First-principles data

rhombohedral TiTa3C4 (R-3m), (11-20) surface, 6.2 Å thick by hybrid DFT (HSE06) => density of states within about 0.2 eV of the Fermi level 0.338 states/eV per atom
NbMo (P4/nmm) by rVV10 => density of states within about 0.2 eV of the Fermi level 0.633 states/eV per atom